Calculated properties

| Formula | Case | Method | Remark | Internuclear distance r between the attacked germanium and the leaving oxygen [Å] | Ge···Br separation of the attacked centre and the guest molecule's Br [Å] | d(Br_molecule–H_transferred) [Å] | Distance between the leaving O and the transferred H [Å] |
|---|---|---|---|---|---|---|---|
| amorphous GeO2 | reaction Ge-O + HBr → Ge-Br + H-O of one molecule with one Ge-O bond, at one 1.75 Å bond picked as typical, with the attacked Ge bonded to 4 O, and the leaving O to 2 Ge at an angle of 135° to the bond, with the molecule beside it, before it reacts | r²SCAN+rVV10 | a learned potential made the glass | 1.75 | 4.58 | 1.43 | 5.02 |